* Al5CaPt2 [Immm]: r2SCAN meta-GGA V_zz(Ca) 3.84 ×10²¹ V/m², EFG asymmetry parameter η at the Ca site 0.31, absolute value of the nuclear quadrupole coupling constant of calcium 3.79 MHz, highest-frequency Ca NQR line 0.805 MHz
* C30H24Mo4N6Ni2O14 [P-1]: r2SCAN+rVV10 fully spin-polarised energy range at the top of the valence band 0.32 eV, fully spin-polarised energy range at the bottom of the conduction band 0.02 eV
* CaCuS3Sc [P2_1/m]: r2SCAN meta-GGA distance between the nearest copper and sulfur atoms 2.29 Å, distance between the nearest scandium and sulfur atoms 2.57 Å, distance between the nearest calcium and sulfur atoms 2.85 Å
* Ag2AsBiTe4 [P2/m]: r2SCAN+rVV10 calculated band gap E_g 0.00 eV
* AlP3Sr3 [Cmce]: r2SCAN+rVV10 energy above the hull (EAH) 0.0 meV/atom, cohesive energy 4.15 eV per atom, mass per unit volume 3.43 g/cm³
* GeO12Rb2Te3 [R-3m]: r2SCAN meta-GGA energy above the hull (EAH) 0.0 meV/atom, cohesive energy 4.00 eV per atom, mass per unit volume 5.43 g/cm³, formation energy per atom including spin-orbit coupling -1.416 eV per atom
* La2Pt3AgAs4 [P-4m2]: r2SCAN meta-GGA R(450 nm) 47 %, R(550 nm) 45 %, R(633 nm) 42 %, R(650 nm) 42 %
* MnSb5Zr10 [I422]: r2SCAN meta-GGA mean atoms-in-molecules (AIM) basin volume for Zr 17.9 Å^3, mean atoms-in-molecules (AIM) basin volume for Mn 20.1 Å^3, mean atoms-in-molecules (AIM) basin volume for Sb 30.1 Å^3
* CaNi2GeSi [I4mm]: r2SCAN meta-GGA per-atom electron population of the occupied Ni(3d) states 8.9, Ni 3d-band center vs. E_F (occupied states) -2.24 eV, per-atom electron population of the occupied Ge(4s) states 1.5, Ge 4s-band center vs. E_F (occupied states) -9.14 eV, per-atom electron population of the occupied Ge(4p) states 3.4, Ge 4p-band center vs. E_F (occupied states) -3.33 eV
* TiGe [Pnma]: r2SCAN meta-GGA R(450 nm) 41 %, R(550 nm) 47 %, R(633 nm) 52 %, R(650 nm) 53 %
* TaW [C2/m]: r2SCAN meta-GGA maximum ρλ over the transport axes 10.2 ×10⁻¹⁶ Ω m²
* alpha-CoV2O6 [C2/m]: r2SCAN+U mean atoms-in-molecules (AIM) basin volume for Co 9.4 Å^3, mean atoms-in-molecules (AIM) basin volume for V 6.7 Å^3, mean atoms-in-molecules (AIM) basin volume for O 12.9 Å^3